First-principles data

crystal & symmetry & system & method & remark & result \\
\hline
C (carbon) & Fd-3m & Al–Sn complex (Al(C)–Sn(C)), ground-state configuration in each charge state & HSE06 & - & charge-state transition level (+/0) referenced to the VBM 3.32 eV; pressure coefficient of the energy separation from the VBM up to the (+1/0) level 10 meV/GPa; pressure coefficient of the depth of the (+1/0) charge transition level below the conduction band edge -5 meV/GPa \\
bare tetragonal SrTiO3(001), SrO-ended & - & ordered monolayer of the phosphonic acid C10H6F17O3P (R-PO(OH)2 → RPO3H* + H*, R = 1H,1H,2H,2H-perfluorodecyl, H* on a surface anion) & optB88-vdW on rev-vdW-DF2 geometries & this kind of calculation missed its lab check; at one density or more, protons moved, so the layer isn't quite the equation's product; at one density or more, includes a rearrangement of the surface & optimal packing density among 1.65, 2.2 and 3.3 (lowest energy per molecule) 1.65 molecules/nm² \\
hydroxylated α-cristobalite SiO2(101) (single silanols, 4.9 OH/nm²) & - & band of the umbrella of CH3 bonded to Si (2 modes per cell) at the reacting site after the step O-H* + SiMe3(OMe) → O-SiMe2(OMe)* + CH4, 1.6 nm² surface cell & rev-vdW-DF2 & not checked against measurements; the product may have lower forms & absolute IR intensity A per cell (E-field perpendicular to the surface) 35 km/mol \\
4H-silicon carbide & P63mc & substitutional W impurity at the C site (W(C)), 4H, hexagonal C site, q=+3, 1 unpaired e⁻, W in a vacancy–interstitial-like position, free-carrier scattering neglected, orientation average & HSE06 (partly with r²SCAN force constants) + T-matrix and Boltzmann transport & the same calculation in r2SCAN missed its lab check on dopants that give free carriers; the defect's scattering is probably a little low; leaves out scattering by the defect's spin or reorientation; rough, as it's largely extrapolated to long waves; from a small supercell, whose images affect the defect strongly & lattice thermal conductivity κL (300 K, 1e21 defects/cm³) 26.2 W/m-K \\
ZnO (zinc oxide) & - & substitutional Pb impurity at the Zn site (Pb(Zn)), total magnetic moment 0 μB for q = +2 and 1 μB for q = +1 & DD-r²SCAN & from an extrapolated curve; such barriers missed their lab check, and real ones can be far lower & ΔEb for electron capture, q = +2 (classical, from potential energy curves along the configuration coordinate) 0.33 eV \\
β-Ga2O3 & C2/m & Be on Ga's site next to interstitial Li, charge +1, spin 1/2, on the Ga site with 4 O at a mean 1.84 Å, about Cs symmetry, nucleus: O with 1 Li at 1.97 Å and 2 Ga at 2.07 to 2.08 Å, with the most spin & r²SCAN on HSE06 geometries & - & e²qQ/h for ¹⁷O -13.1 MHz; atomic spin population (Voronoi partitioning) 0.760 electrons \\
gas-phase abstraction from GeH4 by atomic oxygen to form GeH3 and OH & - & - & transition-state theory with Eckart tunneling on PBE0-D3(BJ)//ωB97X-D3(BJ) & - & decadic logarithm of the reaction rate constant in cm³ per molecule per second at 100 °C in the high-pressure limit -9.4; decadic logarithm of the reaction rate constant in cm³ per molecule per second at 200 °C in the high-pressure limit -9.5; decadic logarithm of the reaction rate constant in cm³ per molecule per second at 300 °C in the high-pressure limit -9.6; decadic logarithm of the reaction rate constant in cm³ per molecule per second at 400 °C in the high-pressure limit -9.7 \\
SiH2I2* → SiH2I* + I* over Ni-terminated δ-phase Ni2Si(100) (setting b < a < c) carrying 22.9 Ni atoms nm⁻² & - & supercell area of 1.05 nm² & harmonic transition-state theory on r²SCAN+rVV10//rev-vdW-DF2 & the same calculation in rev-vdW-DF2 missed its lab check on clean surfaces' barriers; may include the slab's own magnetism; it may split as it lands; the saddle is mainly another motion than the bond's breaking; further bonds break past the saddle & log10 of the forward rate constant in s⁻¹ at 200 °C 11.6; log10 of the forward rate constant in s⁻¹ at 300 °C 11.8; log10 of the forward rate constant in s⁻¹ at 400 °C 11.9 \\